crystal & symmetry & system & method & slab thickness between the outermost non-H nuclei [Å] & minimum pair distance r$_{min}$ (H atoms omitted) [Å] \\
\hline
Ge$_{2}$Si & C2/c, No. 15 & (001) surface plane, H-capped slab of thickness 12.9 Å & r2SCAN & 10.42 & 2.345 \\
SnSi$_{2}$Ge$_{3}$ & I$\bar{4}$m2, No. 119 & (100) surface plane, H-capped slab of thickness 8.1 Å & PBEsol & 6.212 & 2.389 \\
diamond-cubic germanium & Fd$\bar{3}$m, No. 227 & (110) surface plane, H-capped slab of thickness 6.0 Å & PBEsol & 3.935 & 2.441 \\
SnSiGe$_{2}$ & R3m, No. 160 & (11$\bar{2}$0) surface plane, H-capped slab of thickness 8.3 Å & PBE & 6.490 & 2.420 \\